Simulation summary

When monoclinic ordered CrAl0.5Ga0.5S3 (space group Cm, #8) is calculated with hybrid DFT (HSE06) (remark: doubtful: it includes the strain energy of another functional's geometry), the enthalpy of mixing ΔH_mix from the Cmc21 end members CrAlS3 and CrGaS3 is -0.038 meV per atom.